{"compound": "cubic BiAg3", "space_group": "#221", "system": "point defect Cd_Bi, 1 of 8 replaced", "method": "DFT-PBEsol", "remark": "doubtful", "DOS within ~0.4 eV of EF [states/eV per atom]": 0.253}
{"compound": "Li2CuO2", "space_group": "C2/m", "method": "DFT-r2SCAN", "remark": "doubtful", "DOS within ~0.4 eV of EF [states/eV per atom]": 0.449}
{"compound": "trigonal AlGaNAs", "space_group": "#156", "system": "point defect Ga_Al^0 (next to 4 N), supercell size: 32 atoms", "method": "DFT-PBEsol", "DOS within ~0.4 eV of EF [states/eV per atom]": 0.105}
{"compound": "ZrTiN2", "space_group": "P4/mmm", "system": "O substituting for N (next to 2 Ti and 4 Zr), 1 in 16", "method": "DFT-PBE", "DOS within ~0.4 eV of EF [states/eV per atom]": 0.423}